Rb4Ni3Cl10 in I4/mmm, tetragonal by r2SCAN → net spin moment 0.00 μ_B/atom
CoScO3 perovskite by r²SCAN+U → net spin moment 0.00 μ_B/atom
Sc3Ni2Si3 in Cmcm, orthorhombic by r2SCAN → net spin moment 0.00 μ_B/atom
EuIn4 in C2/m by PBE → net spin moment 1.41 μ_B/atom